* Ru(0001) [P6_3/mmc]/InSe(0001) [R3m]: r²SCAN+rVV10 with HSE06 band edges (remark: this method failed a lab check: a barrier's change between two metals on one substrate) n-type barrier height 0.0144 eV, p-type barrier height 1.11 eV